vdW-DF2 gives Se replacing In (site 1 of 2) in indium(III) antimonide-IV (space group #63) (1 in 12) (remark: doubtful: it includes the strain energy of another functional's geometry) a substitution energy E_sub of -0.88 eV.

MACE-MPA-0 (machine-learned potential) gives Sb substituting for Sn (next to 6 Se) in TaSn2SSe5 (space group P3m1) (1 in 8) (remark: doubtful: it includes the strain energy of another functional's geometry) a substitution energy E_sub of 0.58 eV.

PBEsol gives Ge replacing As (site 2 of 4) in In₃B₂As₄Sb (space group #1) (1 in 16) a substitution energy E_sub of 0.83 eV.

HSE06+D3(BJ) predicts that P substituting for Se (site 1 of 3) in TaW3S2Se6 (space group P-6m2) (1 in 18) has a substitution energy E_sub of 1.57 eV.

r2SCAN+rVV10 predicts that Cu substituting for Ir (site 1 of 2) in TaIr (space group Pmma) (1 in 12) has a substitution energy E_sub of 1.53 eV.

PET-OMat-S (machine-learned potential) gives vanadium replacing Mn in MnPtSe₄ (space group #12) (1 in 6) (remark: not the ground state; doubtful: it includes the strain energy of another functional's geometry) a substitution energy E_sub of -0.24 eV.

LDA gives As replacing S in Ag₂CuSbS₄ (space group #121) (1 in 16) (remark: doubtful: it includes the strain energy of another functional's geometry) a substitution energy E_sub of 1.02 eV.

PBEsol gives Ru replacing Y (17-fold site) in YSi₃ (space group #139) (1 in 8) (remark: doubtful) a substitution energy E_sub of 2.50 eV.

PBEsol gives W replacing Hf (14-fold site) in Hf₄NiGe₄ (space group #12) (1 in 12) a substitution energy E_sub of 2.23 eV.

r2SCAN+rVV10 gives Ni replacing P (site 2 of 2) in orthorhombic cadmium diphosphide (1 in 16) a substitution energy E_sub of 2.01 eV.

r2SCAN gives Pb substituting for Si in wadsleyite (Mg2SiO4) (space group Imma) (1 in 8) (remark: doubtful: the cell isn't fully relaxed) a substitution energy E_sub of 7.19 eV.

MACE-MPA-0 (machine-learned potential) predicts that Nb replacing Hf in La₃HfBi₅ (space group #193) (1 in 4) has a substitution energy E_sub of 0.94 eV.

HSE06 gives Cl replacing S (next to 4 Mg) in Mg₃Cd₃S₂Se₄ (space group #156) (1 in 8) (remark: doubtful: it includes the strain energy of another functional's geometry) a substitution energy E_sub of 1.32 eV.

MACE-MPA-0 (machine-learned potential) gives Ta substituting for Nb (next to 4 Nb and 12 V) in Nb3V8Mo (space group P3m1) (1 in 9) a substitution energy E_sub of -0.15 eV.

r2SCAN+rVV10 gives Pd replacing Pt in Sr₅PtAg₂ (space group #2) (1 in 4) a substitution energy E_sub of 0.77 eV.

r2SCAN gives Al replacing In in SrIr₂In₂ (space group #139) (1 in 10) a substitution energy E_sub of -0.62 eV.

HSE06 gives Sb substituting for Sn in Pb2SnSe2Te (space group P3m1) (1 in 4) a substitution energy E_sub of 1.17 eV.

OFR2 gives Sb replacing Si in MoNi₂Si₂ (space group #127) (1 in 12) (remark: doubtful: it includes the strain energy of another functional's geometry) a substitution energy E_sub of 2.50 eV.

r2SCAN predicts that Sn substituting for Ga (5-fold site) in La2ZnGa3Al4 (space group P-4m2) (1 in 12) (remark: doubtful) has a substitution energy E_sub of 0.77 eV.

HSE06 gives Ti replacing Pd in TaPd (space group #129) (1 in 16) a substitution energy E_sub of 1.81 eV.

HSE06 gives I replacing S (site 2 of 3) in K₃HWOS₄ (space group #31) (1 in 16) a substitution energy E_sub of 0.45 eV.

vdW-DF-cx gives In replacing Ti in a sheet of TiPtSe₄ (1 in 6) (remark: doubtful: it includes the strain energy of another functional's geometry) a substitution energy E_sub of 3.08 eV.

r2SCAN+SOC predicts that Y replacing Ti in cubic dititanium carbide (1 in 32) has a substitution energy E_sub of 1.64 eV.

MACE-MPA-0+D3(BJ) (machine-learned potential) predicts that Au substituting for Cu in Cu2ZnSnSe4 (space group I-42m) (1 in 8) has a substitution energy E_sub of 0.69 eV.

HSE06 predicts that In replacing Cd in MgCd₂ZnO₄ (space group #12) (1 in 8) has a substitution energy E_sub of 0.17 eV.

SevenNet-l3i5 (machine-learned potential) gives P replacing N (site 1 of 2) in Zr₄N₃ (space group #2) (1 in 12) a substitution energy E_sub of 1.78 eV.

r2SCAN gives Se replacing Br in Sr₃AsClBr₂ (space group #123) (1 in 8) a substitution energy E_sub of 1.75 eV.

r2SCAN predicts that Sn replacing C in Si₄CGe₃ (space group #25) (1 in 4) has a substitution energy E_sub of -0.48 eV.

r2SCAN gives vanadium replacing Re in double perovskite Ba₂CaReO₆ (space group #87) (1 in 4) a substitution energy E_sub of -2.76 eV.

optB86b-vdW predicts that La replacing Sr in SrPt₂Zn₃ (space group #191) (1 in 6) (remark: doubtful: it includes the strain energy of another functional's geometry) has a substitution energy E_sub of -0.53 eV.

r2SCAN predicts that Pb substituting for Ge in Cu2CdGeSe2Te2 (space group C2) (1 in 4) has a substitution energy E_sub of 0.19 eV.

vdW-DF-cx gives Mg substituting for Cu in Cu2HgGeS2Te2 (space group Fmm2) (1 in 8) (remark: doubtful: it includes the strain energy of another functional's geometry) a substitution energy E_sub of -1.48 eV.